monoclinic HfO2 [P21/c], P on O's site, on the O site with 3 Hf neighbours at a mean 2.08 Å, net spin 0 μB at charge +1 and 1 μB at charge 0 / HSE06 hybrid DFT (remark: it has rearranged away from the named sites; a lower electronic state was found; one charge is never the lowest (negative U); the host also self-traps holes; such values missed their lab check) / emission width at 0 K (hole capture at charge 0): 0.45 eV
β-Si₃N₄(0001) (6.0 NH₂/nm², 6.0 NH/nm²), F atom (bonded to Si of the surface; accepting an H bond from N) of reacted XeF2 (split into Xe (with no bond to the surface), F (with no bond to the surface) and F (on Si)), coverage 0.67 per nm² / HSE06 ΔSCF on r2SCAN+rVV10 geometries (remark: its lab check passed, but had no case like this; other products may be lower) / core-level F 1s binding energy (from the vacuum level of the adsorbate-free surface, calibrated to one measured line): 689.58 eV
LaPdP [P6₃/mmc, no. 194], r2SCAN structure / HSE06 + Boltzmann transport with a constant relaxation time (remark: the same calculation in r2SCAN missed its lab check on Hall coefficients for a constant mean free path; the mean Hall coefficient's sign depends on the scattering that is assumed; so anisotropic that a polycrystal's value can lie far from the mean) / ordinary weak-field Hall coefficient at 295 K (negative if electron-like) (field along a): 65.0 ×10⁻¹⁰ m³/C / ordinary weak-field Hall coefficient at 295 K (negative if electron-like) (field along c): 70.7 ×10⁻¹⁰ m³/C / ordinary weak-field Hall coefficient at 295 K (negative if electron-like) (averaged over directions): 66.9 ×10⁻¹⁰ m³/C
splitting of CH₂NC* into co-products CH₂* and CN* on the (110) face of tungsten / rev-vdW-DF2 / N-C distance in the transition state (breaking bond): 1.91 Å / magnitude of the transition state's imaginary frequency (rigid slab): 520 cm-1 / net Bader charge on the adsorbate in the transition state: -1.71 e / zero-point correction to the forward barrier: -0.11 eV
RuH₂(PF₃) adsorbed on the Al-terminated RuAl(100) surface / optB88-vdW//rev-vdW-DF2 (remark: the same calculation in rev-vdW-DF2 missed its lab check) / formation energy (against Ru(s), HF(g), PH3(g) and H2(g)): -3.63 eV
NiF2 adsorbed on Ni/Si-terminated NiSi(111) / detailed balance with unit sticking on RPBE//rev-vdW-DF2 (remark: the same calculation in rev-vdW-DF2 missed its lab check on binding energies; some starts fell apart, so it may be short-lived) / log10 of the desorption rate constant in s⁻¹ (200 °C): -18.8 / log10 of the desorption rate constant in s⁻¹ (300 °C): -12.6 / log10 of the desorption rate constant in s⁻¹ (400 °C): -8.2
wurtzite GaN with 8.33% Li and 16.7% Hf on the cation sublattice, stress-free, one quasi-random Ga36Hf8Li4N48 cell / r2SCAN+rVV10 / effective coordination number of N: 3.9 / mean bond length of N: 1.972 Å
wurtzite ZnO containing 25 at.% beryllium relative to total cations, (0001) film at -2% biaxial strain, one quasi-random Zn36Be12O48 cell / DFT-LDA (remark: the same calculation in r2SCAN+rVV10 missed its lab check) / optical permittivity perpendicular to c: 4.18 / optical permittivity along c: 4.35
amorphous In-Ga-Zn oxide (In:Ga:Zn = 2:1:3), Ga atom (bonded to 4 O; 3.44 Å from the defect) at an O vacancy (charge +2; the missing O was bonded to 1 In, 1 Ga and 2 Zn; nearest metals Zn at 2.1 Å, Zn at 2.2 Å, In at 2.4 Å, Ga at 2.5 Å and In at 3.0 Å) / HSE06 on r2SCAN geometries (remark: such values missed their lab check; a learned potential made the glass) / quadrupole coupling C_Q of ⁷¹Ga: 25.2 MHz
otherwise H-covered 4H-SiC(000-1) with bilayer steps, reaction C2H2(g) → C2H2* (addition to dangling bonds; one C atom bonds to each site) at two neighbouring atoms of a step's edge (bare Si and bare Si), 2.62 nm² cell / transition-state theory on ωB97M-V//r2SCAN+rVV10 (remark: r2SCAN+rVV10 missed its lab check on barriers; a spin crossing wasn't calculated; a structure isn't fully relaxed; its electronic state is in doubt) / log10 of the rate of crossing the barrier in s⁻¹ (from the gas at 1 Torr, per free site, 1100 °C): 4.2 / log10 of the rate of crossing the barrier in s⁻¹ (from the gas at 1 Torr, per free site, 1350 °C): 4.3 / log10 of the rate of crossing the barrier in s⁻¹ (from the gas at 1 Torr, per free site, 1600 °C): 4.3 / log10 of the rate constant of crossing the barrier in s⁻¹ (from an intermediate, 1100 °C): 12.4 / log10 of the rate constant of crossing the barrier in s⁻¹ (from an intermediate, 1350 °C): 12.6 / log10 of the rate constant of crossing the barrier in s⁻¹ (from an intermediate, 1600 °C): 12.7
a-Al₂O₃ (7.2 OH/nm²), reaction O-H* + PCl3 → O-PCl2* + HCl, 1.11 nm² cell, gas at 10 Pa / transition-state theory on rev-vdW-DF2//r2SCAN+rVV10 (remark: this method missed its lab check on sticking probabilities; a lower path may exist; includes a surface proton's move; one patch of a glass that a learned potential made; other bonds change too; the slab has a lower form) / log10 of the net rate per site in s⁻¹, ignoring competing reactions (150 °C): -3.5 / log10 of the net rate per site in s⁻¹, ignoring competing reactions (250 °C): -3.0 / log10 of the net rate per site in s⁻¹, ignoring competing reactions (350 °C): -2.7 / log10 of the net rate per site in s⁻¹, ignoring competing reactions (450 °C): -2.4
HZO (HfZrO₄) [Pc, no. 7], tungsten-for-hafnium substitution (W_Hf), net spin 2 μB at charge -2 and 1 μB at charge -3 / DD-r2SCAN (remark: one charge is never the lowest (negative U); the host also self-traps holes; such values missed their lab check) / vertical emission energy if radiative (hole capture at charge -3): 4.17 eV
C-type yttrium oxide, interstitial silver (Agᵢ) / G₀W₀@r2SCAN + r2SCAN relaxation energies (remark: a lower state may be missing; less sure for a partly filled d or f shell; the carriers may be the host's own; the host's gap may be too narrow; not converged with the cell's size; not checked against measurements) / transition level above valence band (+2/+1): 0.85 eV
A-lanthanum oxide, vacancy–vacancy defect pair (V_O–V_O), charge -3, spin 3/2, on the O site with 4 La at a mean 2.39 Å and the O site with 4 La at a mean 2.39 Å, about C2h symmetry, nucleus: O with 4 La at 2.33 to 2.44 Å, 4.6 Å from the atom with the most spin, mean of 4 alike / HSE06 hybrid DFT (remark: the ground state is unsure) / isotropic ¹⁷O hyperfine coupling a: -0.41 MHz / axial ¹⁷O hyperfine coupling b (A∥ = a + 2b): -0.64 MHz / net spin on the atom (in its Voronoi cell): 0.043 electrons / net p spin on the atom (in its PAW sphere): 0.005 electrons
the gas-phase oxidative addition Rh(Me-amd)(CO) + NH3 → RhH(Me-amd)(NH2)(CO), Me-amd: N,N'-dimethylacetamidinate / ωB97M-V//ωB97X-D3(BJ) (remark: this method missed its lab check on transition metals' reaction enthalpies; a species has a lower, rearranged form) / reaction enthalpy at 298 K: -24.9 kJ/mol / Gibbs energy of reaction at 100 °C and 1 bar: 31.2 kJ/mol / Gibbs energy of reaction at 200 °C and 1 bar: 46.4 kJ/mol / Gibbs energy of reaction at 300 °C and 1 bar: 61.5 kJ/mol / Gibbs energy of reaction at 400 °C and 1 bar: 76.3 kJ/mol
SrCo₂Al₉ [P6/mmm, no. 191], r2SCAN structure / r2SCAN + spin-orbit coupling + Boltzmann transport with a constant mean free path (remark: not checked against measurements) / transverse orbital magnetoresistance Δρ/ρ (averaged over three axes, with field times mean free path at 100 T nm): 0.78 % / transverse orbital magnetoresistance Δρ/ρ (averaged over three axes, with field times mean free path at 1000 T nm): 23 % / longitudinal orbital magnetoresistance Δρ/ρ (averaged over three axes, with field times mean free path at 100 T nm): 0.26 % / longitudinal orbital magnetoresistance Δρ/ρ (averaged over three axes, with field times mean free path at 1000 T nm): 7.6 %
breakdown of Al(CH₃)₃* into Al(CH₃)₂* and CH₃* on an Mo(110) surface carrying a preadsorbed F layer of 10.7 atoms per nm², 1.12 nm² cell / harmonic transition-state theory on rev-vdW-DF2 (remark: this method missed its lab check on clean surfaces' barriers; the layer rearranges into a higher form than its reference, and a lower one may exist; the layer has a lower arrangement that the search missed; the saddle has no imaginary mode on a rigid slab; may be too fast, as any rise to the separated fragments isn't counted) / log10 of the forward rate constant in s⁻¹ (200 °C): 10.3 / log10 of the forward rate constant in s⁻¹ (300 °C): 10.7 / log10 of the forward rate constant in s⁻¹ (400 °C): 11.0
In-Ga-O in the amorphous phase (In:Ga at. ratio 1:1), O atom (neighbours Ga at 1.88 Å (which has 3 O), In at 2.12 Å (6 O), In at 2.17 Å (6 O); 3.1 Å from the defect) at an O vacancy (charge 0; the missing O was bonded to 1 In and 2 Ga; nearest metals Ga at 1.5 Å, Ga at 1.6 Å, In at 2.3 Å, In at 3.5 Å and Ga at 3.6 Å), 1 eV broadening, energy scale calibrated to ZnO's measured peak / r2SCAN with a full core hole (remark: not checked against measurements; a learned potential made the glass; includes a lasting rearrangement of the glass) / peak cross-section of the O K-edge absorption (1st of 3 peaks): 1.00 Mb / peak cross-section of the O K-edge absorption (2nd of 3 peaks): 0.77 Mb / peak cross-section of the O K-edge absorption (3rd of 3 peaks): 0.65 Mb
substitutional Mg impurity at a lattice site 1.2 Å beneath the (110) surface of Cu / rev-vdW-DF2 / height of Mg above the clean surface's top atoms: -0.90 Å / displacement of Mg from the lattice site: 0.26 Å / distance from Mg to the nearest Cu: 2.57 Å / Bader charge of Mg: 1.46 e / largest displacement of a host atom: 0.21 Å
wurtzite GaN with 8.33% Ca and 8.33% Ge on the cation sublattice, stress-free, one quasi-random Ga40Ca4Ge4N48 cell / r2SCAN+rVV10 (remark: this method missed its lab check) / optical permittivity perpendicular to c: 5.53 / optical permittivity along c: 5.67
F-43m InAs containing 6.6×10²⁰ cm⁻³ of Te_As defects (3.7% of As sites), periodic array of neutral dopants, at the undoped r2SCAN+rVV10 lattice, no spin-orbit coupling / TASK on r2SCAN geometries (remark: not checked against measurements) / shift of the valence band edge on doping (aligned at the host's cores): -0.062 eV / spectral weight kept by the valence band edge: 99 % / share of the valence band edge on Te: 2.5 % / shift of the conduction band edge on doping (aligned at the host's cores): -0.035 eV / spectral weight kept by the conduction band edge: 99 % / share of the conduction band edge on Te: 1.1 %
two-atom system of uncharged Cu and Mo in free space, lowest electronic state found / scalar-relativistic r2SCAN / energy of the next electron configuration found above the lowest (0.35 Å apart): 0.96 eV / energy of the next electron configuration found above the lowest (0.4 Å apart): 0.60 eV / energy of the next electron configuration found above the lowest (0.45 Å apart): 0.13 eV / energy of the next electron configuration found above the lowest (0.5 Å apart): 0.11 eV / energy of the next electron configuration found above the lowest (0.6 Å apart): 0.73 eV / energy of the next electron configuration found above the lowest (0.7 Å apart): 0.66 eV
a-In–Ga–Zn–O with cation ratio In:Ga:Zn = 5:1:6, O atom (bonded to 3 In and 1 Zn; 3.45 Å from the defect) at an O vacancy (charge 0; the missing O was bonded to 1 In, 1 Ga and 2 Zn; nearest metals Ga at 1.5 Å, In at 2.0 Å, Zn at 2.1 Å, Zn at 2.8 Å and Zn at 2.9 Å) / r2SCAN meta-GGA (remark: not checked against measurements; a learned potential made the glass; with the core hole its sign may differ) / initial-state O 1s binding-energy shift (relative to its element's mean in the defect-free film): -0.16 eV / initial-state O 1s binding-energy shift (relative to the same atom without the defect): -0.28 eV
breakup of surface-bound SiHF₃ into surface-bound SiF₃ and H fragments on (021)-oriented, Si-terminated C49 TiSi₂ (crystal axes chosen so that a < c < b) / rev-vdW-DF2 (remark: the saddle is mainly another motion than the bond's breaking) / Si-H distance in the transition state (breaking bond): 1.51 Å / magnitude of the transition state's imaginary frequency (rigid slab): 35 cm-1 / net Bader charge on the adsorbate in the transition state: -0.17 e / zero-point correction to the forward barrier: -0.02 eV
Al(CH₃CH(CH₃)O)I2 adsorbed on Al-terminated Al₃Ti(110) / rev-vdW-DF2 / C-O bond length within the adsorbate: 1.47 Å / longest Al-I bond length within the adsorbate: 2.75 Å
wurtzite AlN with 4.17% Li and 8.33% Si on the cation sublattice, stress-free, one quasi-random Al42Si4Li2N48 cell / r2SCAN meta-GGA (remark: the same calculation in r2SCAN+rVV10 missed its lab check) / optical permittivity perpendicular to c: 4.19 / optical permittivity along c: 4.38
amorphous In-Zn oxide (In:Zn = 1:3), Zn atom (bonded to 4 O; 3.78 Å from the defect) at interstitial H (charge -1; as H on metal; nearest metals Zn at 1.7 Å, Zn at 1.7 Å, Zn at 2.6 Å, Zn at 2.6 Å and Zn at 2.7 Å) / HSE06 on r2SCAN geometries (remark: such values missed their lab check; a learned potential made the glass; usually not the lowest form at this charge) / quadrupole coupling C_Q of ⁶⁷Zn: 16.0 MHz
SiO₂ (amorphous) with 2.1 × 10¹⁴ OSiMe3/cm² and 2.1 × 10¹⁴ OH/cm², etch step (*O)3Si(OH) + H2O(g) → (*O)2Si(OH)2 + *OH (H2O breaking the Si-O back bond), at the Si that starts bonded to O at 1.60, O at 1.61, O at 1.62 and O at 1.65 Å, whose 1.65 Å bond breaks, 1.45 nm² cell / RPBE//r2SCAN+rVV10 (remark: r2SCAN+rVV10 missed its lab check on barriers; a higher saddle may lie on the way; one patch of a glass that a learned potential made; one site of one small amorphous model) / activation barrier (from the adsorbed state): 1.41 eV / transition-state energy (relative to the separated reactants): 1.41 eV / reverse barrier: 1.26 eV
AlN(101̄0) with NH₂ on every surface Al and H on every surface N, one per atom, reaction N-H* + MgCp2 → N-Mg(C5H5)* + CpH (first ligand exchange), 0.93 nm² cell / r2SCAN+rVV10 / length of the new Mg-N bond in the product: 2.12 Å
Si–Ge bond cleavage in SiH₂(GeH₃)-GeH₃ (a cluster model of SiGe) by HF together with H₃O⁺ in aqueous solution, 3 further explicit waters, etchant at 1 mol/L, its parts already together, direct path with no adduct / PBE0-D3(BJ)/SMD//B3LYP-D4 (remark: this method missed its lab check) / Gibbs energy of the reactant complex relative to the separated reactants (25 °C): 24.8 kJ/mol / Gibbs energy of the transition state relative to the separated reactants (Si-F forms, Si-Ge breaks and 3 H transfers, 25 °C): 129.3 kJ/mol / Gibbs energy of the product complex relative to the separated reactants (25 °C): -17.5 kJ/mol
gaseous InMe3(CO)⁺, doublet, cation of: carbonyltrimethylindium / ωB97X-D3(BJ) / Hirshfeld charge on the In atom: 0.69 e / least positive Hirshfeld charge on one methyl ligand: -0.04 e / most positive Hirshfeld charge on one methyl ligand: 0.21 e / Hirshfeld charge on the carbonyl ligand: 0.18 e / Hirshfeld spin population on the In atom: 0.13 / lowest Hirshfeld spin population on one methyl ligand: 0.04
otherwise Cl-passivated Si(001)-2×1 surface, reaction SiCl2(g) → SiCl2* (addition to dangling bonds; the Si atom bridges the two sites) at the two atoms of one dimer (bare Si and bare Si), 2.36 nm² cell / RPBE//r2SCAN+rVV10 (remark: r2SCAN+rVV10 missed its lab check on barriers; a barrierless path may exist; a lower path may exist; the saddle may be that of another motion) / activation barrier (from the adsorbed state): 0.13 eV / transition-state energy (relative to the separated reactants): -0.56 eV / reverse barrier: 0.80 eV